When RuO4 adsorbed on a full inhibitor layer of 1,2,4-triazole (bound by triazole + OH* → C2H2N3* + H2O; 3.4 per nm²), less one molecule per cell, on amorphous SiO2 surface bearing 4.1 OH groups per nm² (10 Pa gas pressure, 1.45 nm² cell) is calculated with transition-state theory on optB88-vdW//r2SCAN+rVV10 (remark: not checked against measurements; one patch of a glass that a learned potential made; the slab has a lower form; with estimated vibrations), the log₁₀ of the equilibrium fractional surface coverage of the undissociated molecule at 250 °C, reactions excluded is -6.7.
We ran transition-state theory on r2SCAN+rVV10 on (cyclopentadienyl)tris(dimethylamido)hafnium adsorbed on a full inhibitor layer of HCOOH (bound by HCOOH → CHO2* + ½ H2; 7.4 per nm²), less one molecule per cell, on clean W(110) (10 Pa gas pressure, 1.48 nm² cell) (remark: not checked against measurements; with estimated vibrations) and found that its log₁₀ of the equilibrium fractional surface coverage of the undissociated molecule at 250 °C, reactions excluded is -6.1.
When tricarbonyl(trimethylenemethane)ruthenium adsorbed on a full inhibitor layer of (dimethylamino)trimethylsilane (bound by SiMe3(NMe2) + H* → SiC3H9* + C2H7N; 2.0 per nm²) on β-Si3N4(0001) slab carrying 6.0 OH and 6.0 NH surface groups per nm² (10 Pa gas pressure, 1.50 nm² cell) is calculated with transition-state theory on rev-vdW-DF2//r2SCAN+rVV10 (remark: not checked against measurements; the slab has a lower form; with estimated vibrations), the log₁₀ of the equilibrium fractional surface coverage of the undissociated molecule at 250 °C, reactions excluded is -11.0.